[ωB97X-D3(BJ)] gaseous AlBr3(SMe2)⁻, doublet, in loosely held pieces, anion of: tribromo(dimethyl sulfide)aluminium: Al-Br distance (min.) = 2.309 angstrom, interatomic distance d(Al-S) = 2.213 angstrom